Crystal; Case; Theory; Remark; Result
the aqueous oxidation of the Ga-As bond of Ga(OH)2(H2O)-AsH2 (a cluster model of GaAs) by Br2; 3 further explicit waters, etchant at 1 mol/L, an alternative to the lowest path found, multistep oxidation; ωB97M-V/SMD//B3LYP-D4; "this method missed its lab check; rough, as a constrained structure stands in for a saddle; the metal has fewer neighbors than in many solids, so may react far more easily than its film; the metal may hold too few waters; ωB97M-V's barriers on metals are below measured ones"; ΔG‡ at 25 °C (maximum rise in G from the reactants or any prior minimum) 12.9 kJ mol⁻¹
the aqueous cleavage of the Si-N bond of SiF3-NHSiH3 (a cluster model of silicon nitride) by H3PO4; 2 further explicit waters, etchant at 1 mol/L, associative path; LC-ωPBE-D3(BJ)/SMD//B3LYP-D4; "this method missed its lab check; rough, as its top isn't a saddle; ωB97M-V's Si-N barriers are far below those from measured etch rates"; "free energy of activation ΔG_act (25 °C, max. rise from reactants or any prior minimum, even off-path) 53.1 kJ mol⁻¹; common logarithm of the transition-state theory (TST) rate per bond per second in 1 molar etchant at 25 °C 3.5"
the aqueous cleavage of the Ti-O bond of Ti(OH)3-OTi(OH)3 (a cluster model of TiO2) by HF2⁻; 2 further explicit waters, etchant at 1 mol/L, a path on which the metal first binds the new group; ωB97M-V/SMD//B3LYP-D4; "this method missed its lab check; the metal has fewer neighbors than in many solids, so may react far more easily than its film; the metal may hold too few waters; ωB97M-V's barriers on metals are below measured ones; forms with a further bridge, which can be much lower, were left out"; "ΔG‡ at 25 °C (maximum rise in G from the reactants or any prior minimum) 39.7 kJ mol⁻¹; common logarithm of the transition-state theory (TST) rate per bond per second in 1 molar etchant at 25 °C 5.8"
aqueous oxidation of the Si-Si bond of SiH(OSiH3)(SiH3)-SiH3 (a cluster model of silicon's native oxide) by ClO⁻; 3 further explicit waters, etchant at 1 mol/L, a second alternative to the lowest path found, multistep oxidation; PBE0-D3(BJ)/SMD//B3LYP-D4; "this method missed its lab check; only the oxidant's O transfer was searched, and its Cl transfer may be much faster"; ΔG‡ at 25 °C (maximum rise in G from the reactants or any prior minimum) 47.7 kJ mol⁻¹
cluster-model (Si10, H-capped, (100)-like) edge SiH(OH)-Si bond under oxidation by H2O2 with F⁻ in aqueous solution; +3 explicit H2O, [preassociated etchant] = 1 M, stepwise oxidation; r2SCAN-D4/SMD//B3LYP-D4; this method missed its lab check; "ΔG‡ at 25 °C (maximum rise in G from the reactants or any prior minimum) 50.2 kJ mol⁻¹; log10 of the reaction rate per bond in 1/s from the Eyring equation at 25 °C with the preassociated etchant complex at 1 M 4.0"
the aqueous cleavage of the Si-O bond of Si(CH3)F2-OSiH3 (a cluster model of a low-k organosilicate) by H3PO4; 3 further explicit waters, etchant at 1 mol/L, an alternative to the lowest path found, associative path; ωB97M-V/C-PCM//B3LYP-D4; this method missed its lab check; ΔG‡ at 25 °C (maximum rise in G from the reactants or any prior minimum) 78.7 kJ mol⁻¹
HF-mediated In–N bond scission in the InN model cluster In(OH)F(H2O)-NHIn(OH)2(H2O) in water; 3 additional explicit water molecules, 1 M etchant, pathway in which the metal first binds the incoming group; ωB97M-V/C-PCM//B3LYP-D4; "this method missed its lab check; the metal has fewer neighbors than in many solids, so may react far more easily than its film; the metal may hold too few waters; ωB97M-V's barriers on metals are below measured ones; forms with a further bridge, which can be much lower, were left out"; "ΔG‡ at 25 °C (maximum rise in G from the reactants or any prior minimum) 71.7 kJ mol⁻¹; common logarithm of the transition-state theory (TST) rate per bond per second in 1 molar etchant at 25 °C 0.2"
HO2⁻ cleavage of the Si–N bond in Si(NH2)(OH)2–NH2 (Si3N4 cluster model) in aqueous solution, without O–O bond scission; microsolvated by 3 extra waters, 1 mol/L etchant, associative route; PBE0-D3(BJ)/SMD//B3LYP-D4; "this method missed its lab check; ωB97M-V's Si-N barriers are far below those from measured etch rates"; "ΔG‡ at 25 °C (maximum rise in G from the reactants or any prior minimum) 33.1 kJ mol⁻¹; common logarithm of the transition-state theory (TST) rate per bond per second in 1 molar etchant at 25 °C 7.0"
aqueous oxidation of the Si-Si bond of Si(OH)3-SiH2PH2 (a cluster model of phosphorus-doped silicon) by H2O2; 3 more waters included explicitly, 1 mol dm⁻³ etchant, oxidation proceeds stepwise; ωB97M-V/SMD//B3LYP-D4; this method missed its lab check; "ΔG‡ at 25 °C (maximum rise in G from the reactants or any prior minimum) 104.6 kJ mol⁻¹; common logarithm of the transition-state theory (TST) rate per bond per second in 1 molar etchant at 25 °C -5.5; log_10 of the per-bond second-order Eyring rate constant (M⁻¹ s⁻¹) at 25 °C in the dilute limit -5.5"
cleavage of the Si–N bond in the silicon nitride model cluster Si(NH2)F2-N(SiH3)2 by aqueous HF2⁻ in the presence of NH4⁺; microsolvated by 3 additional H2O, c(preassociated etchant) = 1 mol/L, associative path; ωB97M-V/SMD//B3LYP-D4; "this method missed its lab check; probably overstates the barrier, as another protonated group would leave first; ωB97M-V's Si-N barriers are far below those from measured etch rates"; "ΔG‡ at 25 °C (maximum rise in G from the reactants or any prior minimum) 41.8 kJ mol⁻¹; log10 of the reaction rate per bond in 1/s from the Eyring equation at 25 °C with the preassociated etchant complex at 1 M 5.5"
HCl-mediated Ga–N bond scission in the GaN model cluster GaCl2(H2O)-NH2 in water; 1 M pre-complexed etchant, +3 explicit H2O, new metal-ligand bond forms first; ωB97M-V/C-PCM//B3LYP-D4; "this method missed its lab check; the metal has fewer neighbors than in many solids, so may react far more easily than its film; the metal may hold too few waters; ωB97M-V's barriers on metals are below measured ones"; "ΔG‡ at 25 °C (maximum rise in G from the reactants or any prior minimum) 41.4 kJ mol⁻¹; log10 of the reaction rate per bond in 1/s from the Eyring equation at 25 °C with the preassociated etchant complex at 1 M 5.5"
aqueous cleavage of the Ge-Ge bond of GeH3-GeH3 (a cluster model of germanium) by acid hydrolysis with H3O⁺; 3 more waters included explicitly, 1 mol dm⁻³ etchant, proceeds directly with no adduct; ωB97M-V/SMD//B3LYP-D4; "this method missed its lab check; ωB97M-V's barriers for Ge and SiGe are far above those from measured etch rates"; "ΔG‡ at 25 °C (maximum rise in G from the reactants or any prior minimum) 192.7 kJ mol⁻¹; common logarithm of the transition-state theory (TST) rate per bond per second in 1 molar etchant at 25 °C -21.0; log_10 of the per-bond second-order Eyring rate constant (M⁻¹ s⁻¹) at 25 °C in the dilute limit -21.0"
Ge-Ge bond oxidation of GeH(GeH3)2-GeH3 (germanium cluster model) by peracetic acid with HF in aqueous solution; 3 additional explicit water molecules, 1 M preassociated etchant, single-step oxidation; LC-ωPBE-D3(BJ)/SMD//B3LYP-D4; "this method missed its lab check; B3LYP-D4 and ωB97M-V disagree, so the saddle may be misplaced; ωB97M-V's barriers for Ge and SiGe are far above those from measured etch rates"; "ΔG‡ at 25 °C (maximum rise in G from the reactants or any prior minimum) 169.0 kJ mol⁻¹; log10 of the reaction rate per bond in 1/s from the Eyring equation at 25 °C with the preassociated etchant complex at 1 M -16.8"
Ge–Si bond cleavage in GeH2(OH)-SiH3 (a cluster model of SiGe) by aqueous F⁻ in the presence of NH4⁺; +3 explicit H2O, [preassociated etchant] = 1 M, direct path, no adduct, not the lowest found; PBE0-D3(BJ)/SMD//B3LYP-D4; "this method missed its lab check; rough, as a constrained structure stands in for a saddle; ωB97M-V's barriers for Ge and SiGe are far above those from measured etch rates"; ΔG‡ at 25 °C (maximum rise in G from the reactants or any prior minimum) 138.2 kJ mol⁻¹
the aqueous cleavage of the Si-N bond of SiF3-N(SiH3)2 (a cluster model of silicon nitride) by OH⁻; 6 further explicit waters, etchant at 1 mol/L, a second alternative to the lowest path found, associative path; PBE0-D3(BJ)/SMD//B3LYP-D4; "this method missed its lab check; rough, as a constrained structure stands in for a saddle; ωB97M-V's Si-N barriers are far below those from measured etch rates"; ΔG‡ at 25 °C (maximum rise in G from the reactants or any prior minimum) 73.5 kJ mol⁻¹
HF-mediated Cd–Se bond scission in the CdSe model cluster Cd(OH)(H2O)2-SeH in water; adduct-free direct alternative to the lowest reaction path identified, at 1 M etchant with 3 more explicit waters; r2SCAN-D4/SMD//B3LYP-D4; "this method missed its lab check; the metal has fewer neighbors than in many solids, so may react far more easily than its film; the metal may hold too few waters; ωB97M-V's barriers on metals are below measured ones"; ΔG‡ at 25 °C (maximum rise in G from the reactants or any prior minimum) 61.8 kJ mol⁻¹